Computed values

HSEsol gives K2CuNbSe4 in Fddd a cell volume per atom of 28.5 A^3/atom.